Relaxed structures from a DFT study of these cases:
- C on O's site with added H near the interface of amorphous SiO2 on amorphous InGaZnO4
- C on O's site near the interface of amorphous SiO2 on amorphous InGaZnO4

They can include metastable forms and reference structures, such as a clean host or a free molecule. Learned potentials proposed many of the starting structures, and made any amorphous part.

A periodic cell (CGa20HIn20O149Si35Zn20, charge +1), relaxed in r2SCAN:
246
Lattice="11 0 0 0 11 0 0 0 26.3236" pbc="T T T"
O 6.907 4.558 0.027
Si 9.334 10.103 0.122
O 4.737 10.296 0.117
O 7.641 10.003 0.18
O 6.733 1.912 0.423
O 9.8 0.563 0.492
O 1.547 7.483 0.523
Zn 8.852 2.157 0.596
O 4.651 3.782 0.556
Zn 0.464 5.785 0.585
Ga 6.29 0.175 0.729
O 2.129 2.528 0.689
O 2.057 10.432 0.775
In 5.445 5.823 0.95
O 9.56 6.02 1.01
O 6.688 7.49 1.176
O 10.007 9.041 1.178
Zn 3.006 3.908 1.906
In 8.672 7.574 1.946
Ga 0.889 8.739 1.892
In 1.841 1.019 2.137
O 9.091 3.185 2.208
O 1.069 4.756 2.217
O 6.061 10.829 2.495
Zn 4.58 9.414 2.611
O 4.298 5.429 2.67
O 2.634 8.48 2.828
Ga 10.705 3.638 2.896
O 10.903 7.502 3.102
O 0.689 10.3 3.118
O 6.032 2.902 3.159
O 3.471 10.948 3.239
O 3.172 2.554 3.331
O 0.543 2.089 3.454
Zn 7.861 2.47 3.467
Zn 3.629 7.019 3.691
O 8.165 8.597 3.712
Ga 5.538 4.547 3.793
In 4.984 1.257 3.885
O 7.013 5.655 3.908
Zn 0.771 5.943 3.916
Zn 7.328 10.308 3.937
O 5.115 8.245 4.138
Ga 2.22 9.891 4.131
O 8.528 0.829 4.279
O 10.322 4.56 4.513
In 10.621 0.605 4.661
Zn 6.809 7.436 4.808
In 9.957 8.217 4.832
O 2.404 6.188 4.936
Ga 2.44 2.263 5.007
O 1.783 0.562 5.35
O 6.007 10.951 5.273
In 8.373 4.966 5.379
O 4.753 4.655 5.459
O 7.238 3.175 5.638
O 2.694 9.034 5.674
O 4.209 2.012 5.772
O 10.757 9.828 5.8
O 8.596 6.987 5.882
Zn 4.935 9.296 5.87
O 1.802 3.599 6.131
O 0.215 7.011 6.117
O 10.117 1.838 6.324
Zn 10.831 3.647 6.335
Ga 3.103 4.957 6.252
In 7.899 1.272 6.402
Ga 1.943 7.535 6.469
Ga 5.579 3.513 6.717
O 6.146 7.916 6.789
O 8.189 10.355 7.153
In 1.874 10.473 7.21
Ga 4.422 0.913 7.277
O 9.401 4.785 7.295
O 3.171 6.425 7.396
Ga 10.011 6.619 7.499
Zn 10.007 9.792 7.616
O 4.254 10.122 7.552
O 5.985 1.792 7.653
O 6.475 4.92 7.692
Ga 7.482 8.748 7.748
O 3.893 3.879 7.897
Zn 5.336 6.597 8.038
O 2.755 1.207 8.07
O 1.608 8.594 8.154
O 9.183 8.096 8.301
Zn 10.286 1.641 8.363
O 8.409 2.23 8.373
Ga 2.378 2.919 8.503
O 0.244 10.955 8.522
Ga 7.906 4.033 8.566
O 0.543 3.193 8.708
O 0.411 6.095 8.733
In 2.324 6.932 9.362
O 6.798 9.225 9.402
Ga 6.537 1.517 9.459
O 4.389 7.601 9.48
Ga 10.816 4.633 9.637
In 4.693 9.618 9.672
Zn 4.775 4.093 9.793
O 6.554 3.344 9.928
O 8.98 4.74 9.939
O 4.942 0.657 9.992
Zn 0.895 9.616 10.002
O 3.025 2.934 10.304
O 3.569 5.517 10.565
O 6.454 6.227 10.58
O 7.69 0.816 10.686
In 8.292 9.825 10.657
O 2.761 10.07 10.818
O 1.39 7.903 11.019
O 10.285 10.233 10.964
In 3.171 1.062 11.17
Ga 8.066 5.767 11.216
O 0.538 4.895 11.327
Ga 4.877 6.709 11.318
Zn 2.391 4.301 11.525
O 9.88 2.326 11.557
O 9.183 7.193 11.646
In 7.83 2.627 11.768
O 4.709 8.476 12.027
Ga 10.592 0.694 12.064
O 1.327 1.15 12.343
O 5.844 2.534 12.406
In 0.234 6.879 12.384
O 7.401 9.59 12.527
Zn 10.527 3.82 12.645
O 7.87 4.569 12.615
In 2.659 8.804 12.672
Zn 8.139 7.907 13.048
O 4.722 5.654 13.089
O 3.69 1.25 13.218
O 2.333 6.737 13.297
O 2.563 4.121 13.443
Ga 5.661 9.316 13.438
Si 5.219 1.644 13.627
O 0.742 8.896 13.643
O 9.808 10.707 13.587
O 10.383 5.526 13.688
O 5.964 0.188 13.78
Zn 7.896 0.179 13.804
Si 3.27 5.549 13.887
In 6.213 4.29 13.965
O 8.295 2.079 14.06
In 1.965 2.171 14.127
O 10.889 2.689 14.193
O 6.616 7.891 14.288
Si 10.473 9.47 14.439
O 9.442 8.138 14.519
O 3.982 9.328 14.457
O 5.291 2.656 14.856
Si 9.502 2.59 15.04
Si 9.937 5.513 15.245
O 9.153 4.111 15.541
O 6.644 5.507 15.507
O 3.516 5.586 15.485
Si 7.096 7.018 15.602
C 9.005 7.151 15.582
Si 4.004 9.774 16.048
O 10.498 10.017 15.956
O 2.133 2.231 16.107
O 0.285 5.535 16.13
O 9.755 1.576 16.28
O 5.391 10.57 16.306
O 2.728 10.698 16.39
H 9.345 7.554 16.541
O 7.938 10.758 16.5
Si 9.529 0.052 16.771
Si 3.699 5.117 17.033
O 6.544 7.709 16.95
O 4.551 3.774 17.116
O 4.054 8.53 17.074
Si 2.482 1.117 17.189
Si 6.532 0.169 17.265
O 6.358 1.768 17.413
O 2.239 4.937 17.725
Si 0.723 5.477 17.671
Si 5.184 7.638 17.832
O 4.536 6.179 17.919
Si 5.037 2.53 17.991
O 3.823 1.453 18.051
O 1.274 0.95 18.247
O 0.65 7.002 18.245
O 9.894 10.829 18.313
O 10.678 4.569 18.515
O 6.484 10.56 18.761
Si 10.948 0.763 19.131
O 5.673 8.145 19.299
O 10.108 2.124 19.354
O 5.421 3.069 19.474
O 2.649 8.144 19.606
Si 1.201 7.42 19.7
Si 10.39 3.635 19.806
Si 5.865 9.641 19.932
O 3.168 4.042 20.43
O 0.197 8.447 20.447
O 4.351 10.014 20.393
O 0.344 0.086 20.529
O 1.379 6.067 20.557
O 0.702 3.558 20.73
Si 4.743 3.855 20.697
O 9.152 4.197 20.711
O 5.318 5.362 20.893
Si 3.362 8.84 20.895
Si 1.831 4.622 21.099
Si 0.639 9.736 21.349
O 6.741 9.765 21.275
O 4.082 7.659 21.756
O 2.198 9.557 21.753
O 4.955 3.018 22.062
Si 5.057 6.414 22.092
Si 8.834 3.992 22.287
O 6.515 6.99 22.433
O 7.546 3.053 22.502
O 1.982 4.779 22.69
O 10.845 9.805 22.729
Si 6.768 10.371 22.799
O 6.097 0.842 22.877
O 8.93 8.041 22.882
Si 6.128 2.44 23.003
O 10.164 3.428 23.004
O 8.547 5.413 23.074
O 8.35 10.61 23.11
Si 7.873 6.896 23.256
O 4.434 5.579 23.366
Si 9.455 9.485 23.431
Si 2.98 5.06 23.91
O 6.096 9.388 23.872
O 5.822 2.903 24.528
Si 10.582 3.429 24.572
O 0.752 2.335 24.777
O 3.005 3.668 24.756
O 2.415 6.315 24.778
O 7.586 6.936 24.862
O 9.725 9.458 25.014
O 3.011 0.912 25.122
O 2.856 9.069 25.08
O 10.924 4.915 25.18
O 9.148 3.161 25.327
Si 2.256 2.359 25.395
In 8.727 5.268 25.639
Si 2.772 7.569 25.739
In 6.212 8.463 25.665
Si 3.147 10.465 25.895
Si 5.966 3.232 26.101
O 4.325 7.308 26.248

A periodic cell (CGa20HIn20O149Si35Zn20, charge +1), relaxed in r2SCAN:
246
Lattice="11 0 0 0 11 0 0 0 26.3236" pbc="T T T"
O 6.91 4.544 0.087
O 7.655 9.977 0.133
Si 9.352 10.089 0.059
O 4.751 10.287 0.097
O 9.796 0.559 0.41
O 6.73 1.89 0.431
O 1.571 7.484 0.53
Zn 8.854 2.139 0.598
O 4.648 3.775 0.593
Zn 0.487 5.796 0.553
Ga 6.3 0.146 0.725
O 2.17 2.514 0.732
O 2.093 10.423 0.833
In 5.429 5.819 0.966
O 9.592 6.039 1.004
O 10.031 9.05 1.136
O 6.683 7.482 1.153
In 8.678 7.589 1.903
Ga 0.929 8.762 1.881
Zn 3.019 3.893 1.975
O 9.062 3.269 2.139
In 1.909 1.03 2.199
O 1.094 4.766 2.18
O 6.065 10.796 2.492
O 4.298 5.441 2.696
Zn 4.62 9.408 2.683
Ga 10.699 3.659 2.827
O 2.71 8.485 2.836
O 10.951 7.541 3.097
O 5.987 2.876 3.156
O 0.72 10.271 3.168
O 0.462 2.064 3.311
O 3.52 10.954 3.346
O 3.151 2.544 3.439
Zn 7.853 2.566 3.429
O 8.154 8.568 3.656
Ga 5.561 4.542 3.791
Zn 0.816 5.963 3.845
Zn 3.664 7.023 3.752
Zn 7.45 10.332 3.823
O 7.011 5.678 3.892
In 5.043 1.239 4.028
Ga 2.254 9.865 4.147
O 8.543 0.908 4.175
O 5.123 8.268 4.265
O 10.343 4.621 4.433
In 10.624 0.65 4.612
Zn 6.836 7.455 4.841
In 9.946 8.238 4.802
O 2.391 6.196 4.955
Ga 2.522 2.217 5.156
O 6.235 10.93 5.284
O 1.697 0.571 5.422
O 4.771 4.613 5.443
In 8.39 4.983 5.364
O 7.295 3.201 5.549
O 2.596 9.066 5.723
O 10.114 9.998 5.786
O 4.197 1.848 5.935
O 8.588 6.989 5.868
Zn 5.071 9.389 5.946
O 0.187 7.138 6.147
O 10.128 1.936 6.234
O 1.813 3.605 6.169
Zn 10.861 3.737 6.202
In 7.938 1.257 6.296
Ga 3.131 4.974 6.261
Ga 1.927 7.549 6.502
Ga 5.629 3.545 6.751
O 6.186 7.995 6.933
O 9.482 4.805 7.263
In 2.034 10.547 7.284
O 3.128 6.452 7.417
Ga 9.959 6.689 7.492
O 4.232 10.176 7.549
O 6.16 1.884 7.558
Ga 4.55 0.999 7.708
O 6.579 4.927 7.676
Zn 9.892 9.981 7.712
O 3.95 3.976 7.798
O 7.894 10.685 7.84
Ga 7.433 8.831 7.996
Zn 5.34 6.518 8.053
Zn 10.501 1.789 8.229
O 1.623 8.666 8.217
O 8.602 2.211 8.349
O 9.177 8.217 8.27
O 0.315 0.048 8.417
O 2.795 1.316 8.379
Ga 2.504 3.135 8.551
Ga 7.968 3.981 8.557
O 0.67 3.319 8.847
O 0.334 6.225 8.782
Ga 7.078 1.19 9.216
In 2.256 7.006 9.397
O 4.41 7.529 9.494
O 5.158 0.643 9.632
Ga 10.753 4.736 9.65
O 6.797 8.909 9.732
In 4.752 9.559 9.689
O 8.905 4.966 9.847
O 6.825 3.07 9.875
Zn 0.879 9.626 9.936
O 3.302 3.149 10.336
Zn 5.151 3.838 10.428
O 6.065 5.659 10.711
O 2.855 10.118 10.687
In 3.11 1.135 10.831
O 3.127 5.79 10.842
O 10.266 10.281 10.787
O 7.696 0.512 10.868
In 8.346 9.466 11.001
O 1.355 8.05 11.132
Ga 7.848 5.754 11.175
O 9.719 2.497 11.332
Ga 4.669 6.7 11.318
O 0.368 4.947 11.401
Zn 2.228 4.248 11.545
O 8.716 7.319 11.59
Ga 10.54 0.89 11.693
O 1.251 1.583 11.828
In 7.708 2.454 11.752
O 4.71 8.532 11.99
O 5.649 2.765 12.217
In 0.389 6.806 12.478
Zn 10.112 3.972 12.597
O 7.888 4.508 12.581
In 2.648 8.978 12.65
O 3.579 1.295 12.958
O 7.437 9.32 13.118
O 4.638 5.748 13.164
O 9.893 0.049 13.311
Ga 5.605 9.514 13.311
O 5.928 0.356 13.381
Si 5.066 1.754 13.402
O 2.443 4.224 13.47
O 2.273 6.92 13.523
Zn 8.664 7.751 13.456
O 10.505 8.434 13.493
O 1.396 10.259 13.71
Zn 7.915 0.134 13.825
O 10.156 5.672 13.78
In 1.805 2.108 13.867
In 6.163 4.353 13.897
O 8.169 2.046 14.026
O 10.77 2.748 14.005
Si 3.179 5.616 13.955
Si 10.856 9.916 14.03
O 4.169 9.262 14.477
O 5.22 2.681 14.687
Si 9.453 2.519 14.931
O 8.291 7.645 15.289
Si 9.99 5.353 15.367
O 9.099 3.995 15.528
O 3.46 5.593 15.55
O 6.492 5.566 15.462
O 10.367 9.978 15.592
O 2.169 2.159 15.834
Si 4.097 9.781 16.044
O 9.797 1.498 16.133
O 0.419 5.185 16.094
Si 7.317 6.647 16.215
O 5.472 10.619 16.207
C 9.105 6.705 16.254
O 2.803 10.669 16.356
O 7.955 10.736 16.508
Si 9.572 10.964 16.595
Si 2.518 1.147 17.008
H 9.652 7.331 16.951
O 4.746 3.841 17.073
Si 3.709 5.057 17.054
O 4.118 8.587 17.123
O 6.503 7.574 17.203
Si 6.562 0.163 17.261
O 6.422 1.764 17.424
Si 0.803 5.231 17.659
O 2.301 4.647 17.76
O 3.839 1.532 17.885
Si 5.091 2.547 17.951
O 4.372 6.183 18.012
Si 5.08 7.612 17.975
O 1.311 1.062 18.081
O 10.07 10.698 18.092
O 0.769 6.786 18.168
O 10.699 4.407 18.513
O 6.374 10.509 18.731
Si 0.036 0.674 18.965
O 10.117 1.96 19.322
O 5.56 8.128 19.435
O 5.403 3.027 19.47
Si 1.219 7.274 19.644
O 2.65 8.045 19.599
Si 10.39 3.469 19.802
Si 5.766 9.662 19.969
O 0.168 8.301 20.334
O 0.492 10.926 20.304
O 4.245 10.006 20.438
O 3.148 3.924 20.474
O 1.372 5.945 20.539
O 0.69 3.428 20.747
Si 4.729 3.798 20.709
O 9.141 4.031 20.687
O 5.27 5.321 20.877
Si 3.313 8.762 20.91
Si 1.805 4.509 21.122
Si 0.591 9.613 21.222
O 6.671 9.836 21.281
O 4.052 7.611 21.784
O 2.1 9.388 21.765
O 4.981 2.982 22.074
Si 5.03 6.365 22.093
Si 8.836 3.918 22.279
O 6.492 6.936 22.419
O 7.561 2.973 22.541
O 10.703 9.821 22.526
O 1.947 4.714 22.709
Si 6.697 10.355 22.837
O 8.888 8.008 22.855
O 6.034 0.82 22.995
O 10.176 3.392 23.01
O 8.545 5.372 22.987
Si 6.125 2.42 23.056
Si 7.861 6.834 23.226
O 8.274 10.576 23.157
O 4.408 5.527 23.36
Si 9.409 9.461 23.378
O 6.021 9.315 23.848
Si 2.951 5.037 23.919
O 5.818 2.941 24.56
Si 10.578 3.421 24.582
O 0.747 2.335 24.832
O 2.993 3.666 24.794
O 2.392 6.319 24.755
O 7.586 6.872 24.835
O 9.773 9.446 24.948
O 2.996 0.903 25.149
O 2.843 9.073 25.093
O 10.913 4.914 25.171
O 9.136 3.159 25.325
Si 2.255 2.353 25.439
In 6.203 8.429 25.647
In 8.72 5.244 25.677
Si 2.775 7.563 25.725
Si 3.156 10.458 25.919
Si 5.965 3.225 26.143
O 4.327 7.279 26.212

A periodic cell (CGa20HIn20O149Si35Zn20, charge +3), relaxed in r2SCAN:
246
Lattice="11 0 0 0 11 0 0 0 26.3236" pbc="T T T"
O 6.85 4.512 0.079
Si 9.277 10.098 0.109
O 7.58 9.966 0.173
O 6.65 1.875 0.418
O 4.581 10.273 0.37
O 9.708 0.556 0.518
O 1.515 7.461 0.538
O 4.574 3.765 0.579
Zn 0.441 5.782 0.595
Zn 8.768 2.153 0.679
O 2.022 2.553 0.723
Ga 6.25 0.141 0.772
O 1.859 10.409 0.787
In 5.404 5.788 0.965
O 9.556 5.99 1.109
O 6.732 7.401 1.202
O 9.956 9.026 1.154
Ga 0.806 8.832 1.846
Zn 2.936 3.946 1.917
In 1.701 1.069 2.148
In 8.695 7.562 2.064
O 9.043 3.182 2.277
O 1.022 4.813 2.275
Zn 4.447 9.516 2.439
O 6.07 10.905 2.564
O 4.269 5.465 2.69
O 2.443 8.541 2.832
Ga 10.623 3.733 2.964
O 0.583 10.411 3.137
O 3.372 0.013 3.154
O 6.022 3.003 3.168
O 10.743 7.594 3.178
O 3.135 2.618 3.332
O 0.511 2.206 3.545
Zn 7.838 2.586 3.628
Zn 3.477 7.065 3.564
In 4.906 1.346 3.765
Ga 5.538 4.632 3.816
O 8.074 8.626 3.83
Zn 0.672 6.043 3.92
O 4.955 8.316 3.927
O 7.048 5.732 3.996
Ga 2.14 9.969 4.121
Zn 7.232 10.381 4.083
O 8.467 0.869 4.385
O 10.202 4.701 4.569
Zn 6.578 7.51 4.607
In 10.6 0.669 4.683
O 2.335 6.258 4.915
Ga 2.442 2.335 5.015
In 9.879 8.317 4.954
O 5.682 10.976 5.31
O 1.843 0.622 5.353
O 4.808 4.829 5.491
O 7.288 3.223 5.645
In 8.243 5.155 5.638
O 2.663 9.076 5.644
O 4.301 2.202 5.719
Zn 4.752 9.207 5.759
O 10.845 9.893 5.813
O 1.843 3.664 6.169
Ga 3.108 5.047 6.181
O 0.176 7.08 6.197
O 10.181 1.942 6.337
Zn 10.845 3.778 6.264
O 8.579 7.21 6.293
In 8.027 1.359 6.487
Ga 1.91 7.6 6.466
O 6.047 7.893 6.583
Ga 5.576 3.527 6.689
Ga 4.669 0.799 6.937
O 8.239 10.281 6.876
In 1.999 10.557 7.232
O 9.471 4.853 7.397
O 3.136 6.47 7.377
Ga 7.562 8.635 7.461
O 4.244 10.091 7.503
O 6.115 1.715 7.644
O 6.623 4.943 7.6
Zn 10.049 9.955 7.607
Ga 10.061 6.75 7.663
O 4.042 3.998 7.893
Zn 5.274 6.598 7.86
O 3.016 1.264 7.964
O 1.649 8.638 8.181
Zn 10.461 1.755 8.352
O 8.536 2.201 8.45
Ga 2.558 2.943 8.43
O 0.36 0.058 8.487
O 9.292 8.3 8.513
Ga 7.976 4.013 8.567
O 0.717 3.249 8.736
O 0.39 6.167 8.881
O 6.839 9.169 9.127
In 2.336 6.952 9.375
O 4.435 7.594 9.419
Ga 6.648 1.4 9.483
In 4.775 9.618 9.518
Ga 10.848 4.602 9.655
Zn 4.896 4.168 9.783
O 6.64 3.271 9.867
Zn 1.008 9.594 9.932
O 8.992 4.69 10.021
O 5.119 0.557 10.098
O 3.233 2.962 10.243
In 8.481 9.393 10.363
O 6.346 5.981 10.535
O 3.541 5.566 10.594
O 2.842 10.063 10.728
O 7.83 0.693 10.793
O 10.372 10.17 10.818
In 3.276 1.055 11.034
O 1.445 7.912 11.102
Ga 8.011 5.8 11.196
Ga 4.861 6.784 11.174
O 9.961 2.403 11.334
O 0.622 4.861 11.331
Zn 2.473 4.215 11.492
O 9.141 7.184 11.538
In 7.931 2.76 11.591
Ga 10.682 0.744 11.736
O 1.365 1.475 12.037
O 4.741 8.417 12.062
O 7.406 9.32 12.222
O 5.837 2.483 12.259
In 0.223 6.768 12.326
Zn 10.789 3.624 12.589
O 7.756 4.648 12.643
In 2.705 8.846 12.659
Zn 7.929 0.181 12.81
O 3.75 1.126 13.145
O 4.668 5.717 13.179
Zn 8.534 8.105 13.164
O 9.917 10.911 13.312
O 2.55 4.102 13.442
O 2.227 6.785 13.44
Ga 5.773 9.303 13.362
Si 5.288 1.546 13.502
O 6.101 0.133 13.615
In 5.997 4.189 13.608
O 8.257 2.004 13.686
O 10.361 5.323 13.653
O 10.377 8.236 13.692
O 1.365 10.005 13.782
Si 3.178 5.559 13.922
In 1.99 1.984 14
Si 10.814 9.758 14.059
O 10.865 2.531 14.229
O 4.151 9.198 14.473
O 7.099 8.537 14.611
O 5.392 2.586 14.741
Si 9.353 2.355 14.808
Si 9.971 5.105 15.17
O 9.007 3.851 15.447
O 3.494 5.548 15.515
O 8.885 6.465 15.527
O 10.256 9.839 15.635
O 2.266 2.184 15.962
Si 4.009 9.667 16.02
O 9.303 1.308 16.066
O 0.175 5.33 16.176
Si 7.468 8.587 16.158
C 9.02 7.465 16.277
O 5.437 10.431 16.328
O 2.782 10.641 16.353
Si 9.486 10.834 16.624
O 7.847 10.193 16.754
H 9.896 7.508 16.939
Si 3.693 5.033 17.032
Si 2.542 1.09 17.082
O 4.64 3.734 17.053
O 6.506 7.778 17.114
O 3.997 8.474 17.116
Si 6.39 0.064 17.434
O 6.409 1.662 17.448
O 2.238 4.803 17.714
Si 0.695 5.27 17.71
O 4.552 6.097 17.911
Si 5.08 7.597 17.936
O 3.873 1.408 17.976
Si 5.071 2.501 17.982
O 1.283 0.994 18.084
O 10.018 10.674 18.107
O 0.561 6.809 18.243
O 10.697 4.318 18.537
O 6.273 10.499 18.914
Si 0.023 0.624 18.998
O 10.103 1.899 19.344
O 5.527 8.072 19.416
O 5.4 3.049 19.461
Si 1.057 7.238 19.732
O 2.513 7.955 19.668
Si 10.387 3.402 19.849
Si 5.65 9.56 20.094
O 0.501 10.846 20.301
O 3.135 4.012 20.416
O 0.024 8.268 20.434
O 4.118 9.89 20.487
O 1.19 5.867 20.554
Si 4.706 3.812 20.709
O 9.126 3.967 20.697
O 0.702 3.335 20.776
O 5.308 5.303 20.929
Si 3.187 8.656 20.985
Si 1.771 4.477 21.133
Si 0.501 9.581 21.296
O 6.532 9.71 21.41
O 3.979 7.519 21.814
O 1.989 9.28 21.859
O 4.892 2.949 22.05
Si 5.015 6.326 22.154
Si 8.77 3.893 22.284
O 7.476 2.965 22.528
O 6.434 6.983 22.504
O 10.59 9.908 22.552
O 1.955 4.71 22.705
O 8.49 5.374 22.915
O 8.851 8.02 22.896
Si 6.576 10.33 22.937
O 5.928 0.805 22.98
Si 6.042 2.405 23.046
O 10.091 3.374 23.047
Si 7.842 6.82 23.242
O 8.153 10.562 23.224
O 4.411 5.468 23.41
Si 9.327 9.486 23.428
Si 2.935 5.003 23.943
O 5.886 9.367 24.013
O 5.737 2.927 24.545
Si 10.509 3.396 24.616
O 0.679 2.295 24.807
O 2.936 3.622 24.793
O 2.397 6.289 24.783
O 7.596 6.831 24.859
O 9.711 9.489 24.989
O 2.822 9.051 25.135
O 2.952 0.884 25.217
O 10.864 4.888 25.209
Si 2.175 2.33 25.439
O 9.083 3.14 25.389
In 6.247 8.35 25.709
In 8.69 5.229 25.77
Si 2.743 7.537 25.762
Si 3.038 10.433 25.985
Si 5.888 3.206 26.128
O 4.301 7.284 26.281

A periodic cell (CGa20HIn20O149Si35Zn20, charge +4, net moment 1 μB), relaxed in r2SCAN:
246
Lattice="11 0 0 0 11 0 0 0 26.3236" pbc="T T T"
O 6.844 4.547 0.038
Si 9.265 10.137 0.134
O 7.572 10.01 0.195
O 6.642 1.918 0.441
O 4.562 10.301 0.362
O 1.504 7.486 0.549
O 9.703 0.587 0.595
O 4.573 3.81 0.58
Zn 0.427 5.803 0.564
Zn 8.756 2.188 0.676
O 2.008 2.576 0.692
Ga 6.228 0.178 0.752
O 1.843 10.417 0.771
In 5.404 5.83 0.93
O 9.536 6.003 1.079
O 6.7 7.463 1.209
O 9.944 9.056 1.172
Ga 0.806 8.846 1.831
Zn 2.936 3.969 1.866
In 8.675 7.581 2.033
In 1.669 1.085 2.098
O 9.047 3.196 2.289
O 1.019 4.836 2.256
Zn 4.413 9.545 2.414
O 6.034 10.927 2.551
O 4.286 5.522 2.683
O 2.478 8.574 2.828
Ga 10.634 3.756 2.959
O 3.349 0.052 3.124
O 0.576 10.414 3.133
O 6.022 3.042 3.161
O 10.76 7.609 3.171
O 3.124 2.655 3.29
O 0.517 2.218 3.534
Zn 7.829 2.62 3.632
Zn 3.482 7.085 3.565
In 4.88 1.39 3.708
Ga 5.544 4.677 3.801
O 8.082 8.664 3.811
Zn 0.687 6.058 3.897
O 7.059 5.767 3.991
O 4.959 8.365 3.989
Zn 7.214 10.404 4.043
Ga 2.142 10.006 4.111
O 8.44 0.888 4.386
O 10.221 4.717 4.571
Zn 6.626 7.54 4.631
In 10.586 0.681 4.659
O 2.334 6.285 4.919
In 9.887 8.335 4.936
Ga 2.41 2.352 4.958
O 1.836 0.628 5.327
O 5.617 10.942 5.277
O 4.811 4.857 5.482
O 7.299 3.265 5.63
In 8.278 5.181 5.616
O 2.655 9.087 5.642
O 4.293 2.217 5.661
Zn 4.722 9.203 5.777
O 10.827 9.922 5.831
O 1.838 3.673 6.129
Ga 3.107 5.046 6.172
O 0.164 7.117 6.213
O 10.202 1.944 6.324
Zn 10.847 3.79 6.287
O 8.544 7.255 6.255
In 8.053 1.407 6.484
Ga 1.911 7.597 6.476
O 6.026 7.919 6.593
Ga 5.579 3.546 6.659
Ga 4.635 0.817 6.879
O 8.2 10.324 6.917
In 1.922 10.559 7.21
O 9.472 4.916 7.395
O 3.138 6.465 7.378
Ga 7.561 8.646 7.485
O 4.268 10.085 7.466
O 6.088 1.744 7.577
O 6.596 4.961 7.619
Zn 10.009 9.97 7.617
Ga 10.066 6.782 7.687
O 2.996 1.235 7.89
O 4.019 3.97 7.864
Zn 5.297 6.577 7.865
O 1.681 8.647 8.198
Zn 10.431 1.754 8.373
O 8.541 2.289 8.393
Ga 2.545 2.908 8.401
O 0.323 0.052 8.519
O 9.275 8.315 8.511
Ga 7.96 4.062 8.596
O 0.71 3.247 8.671
O 0.421 6.184 8.895
O 6.809 9.149 9.144
Ga 6.543 1.448 9.403
In 2.381 6.938 9.39
O 4.467 7.549 9.43
In 4.751 9.584 9.521
Ga 10.882 4.6 9.617
Zn 4.853 4.107 9.752
O 6.61 3.288 9.878
O 5.037 0.559 10.012
O 9.048 4.663 10.018
Zn 0.979 9.543 9.951
O 3.202 2.905 10.214
In 8.389 9.661 10.361
O 7.759 0.69 10.568
O 3.623 5.515 10.607
O 6.518 6.112 10.62
O 2.837 10.002 10.734
O 10.364 10.114 10.887
In 3.258 1.004 11.057
O 1.46 7.857 11.132
Ga 4.947 6.739 11.205
O 0.661 4.74 11.312
Ga 8.119 5.686 11.29
O 9.944 2.233 11.379
Zn 2.533 4.165 11.506
In 7.918 2.551 11.632
O 9.296 7.01 11.75
Ga 10.745 0.634 11.861
O 4.779 8.414 12.039
O 1.416 1.363 12.089
O 5.895 2.383 12.309
In 0.335 6.605 12.334
O 7.527 9.428 12.325
Zn 10.747 3.541 12.555
O 7.839 4.448 12.642
In 2.744 8.803 12.679
Zn 8.539 8.05 13.119
O 3.78 1.056 13.152
O 4.754 5.694 13.197
Zn 8.034 0.056 13.352
O 2.649 4.075 13.443
O 2.279 6.731 13.429
Ga 5.742 9.282 13.382
O 10.002 10.718 13.447
Si 5.3 1.489 13.557
O 6.114 0.08 13.71
In 6.07 4.131 13.675
O 10.426 5.217 13.702
O 8.38 1.879 13.857
Si 3.263 5.53 13.94
O 1.417 9.835 13.904
O 10.426 8.086 14.015
In 2.09 1.995 14.055
O 10.985 2.42 14.114
O 6.947 8.169 14.439
Si 10.909 9.725 14.35
O 4.17 9.205 14.497
O 5.35 2.555 14.766
H 10.575 7.595 14.845
Si 9.58 2.21 14.903
Si 9.911 5.046 15.204
O 7.128 5.585 15.275
O 3.547 5.585 15.53
C 8.327 6.062 15.489
O 9.249 3.654 15.592
Si 7.056 7.308 15.757
O 10.342 9.73 15.866
O 2.254 2.27 16.013
Si 4.051 9.766 16.046
O 9.796 1.22 16.136
O 10.961 5.701 16.208
O 2.804 10.747 16.304
O 5.444 10.523 16.36
O 7.919 10.562 16.779
Si 9.522 10.791 16.815
Si 2.542 1.154 17.122
O 4.578 3.812 17.122
Si 3.575 5.062 17.075
O 6.325 7.502 17.096
O 3.953 8.553 17.118
Si 6.512 0.142 17.398
O 6.376 1.76 17.453
O 2.054 4.832 17.583
Si 0.581 5.486 17.713
O 3.845 1.482 18.036
Si 5.059 2.552 18.02
Si 4.916 7.619 18.003
O 1.299 1.004 18.124
O 4.262 6.168 18.05
O 0.635 6.999 18.28
O 10.07 10.665 18.304
O 10.567 4.547 18.538
O 6.312 10.601 18.904
Si 0.041 0.723 19.075
O 10.13 2.044 19.285
O 5.522 8.165 19.388
O 5.399 3.124 19.494
O 2.584 8.118 19.714
Si 10.339 3.55 19.811
Si 1.119 7.417 19.766
Si 5.711 9.662 20.062
O 3.115 4.113 20.384
O 0.526 0.085 20.46
O 0.107 8.461 20.473
O 4.204 10.013 20.539
O 1.24 6.044 20.594
O 0.658 3.521 20.732
Si 4.68 3.895 20.712
O 9.074 4.055 20.701
O 5.282 5.386 20.951
Si 3.252 8.806 21.042
Si 1.765 4.611 21.108
O 6.604 9.731 21.392
Si 0.568 9.755 21.364
O 4.009 7.634 21.868
O 2.064 9.451 21.914
O 4.839 3.038 22.07
Si 5.016 6.411 22.177
Si 8.746 3.955 22.284
O 7.431 3.065 22.542
O 6.455 7.03 22.524
O 10.652 9.983 22.643
O 1.962 4.763 22.695
O 5.94 0.858 22.898
O 8.881 8.084 22.916
Si 6.603 10.386 22.898
Si 6.005 2.454 23.02
O 10.06 3.387 23.032
O 8.518 5.424 22.993
O 8.172 10.626 23.237
Si 7.865 6.89 23.255
O 4.41 5.552 23.44
Si 9.35 9.554 23.444
Si 2.938 5.04 23.933
O 5.895 9.458 24.007
O 5.703 2.908 24.55
Si 10.503 3.403 24.587
O 0.677 2.311 24.776
O 2.938 3.647 24.775
O 2.372 6.289 24.82
O 7.607 6.912 24.877
O 9.704 9.549 25.019
O 2.803 9.067 25.122
O 2.94 0.902 25.202
O 10.85 4.901 25.188
Si 2.172 2.354 25.404
O 9.093 3.154 25.397
In 8.683 5.262 25.703
In 6.237 8.406 25.681
Si 2.731 7.559 25.76
Si 3.023 10.451 25.96
Si 5.878 3.235 26.112
O 4.29 7.328 26.282
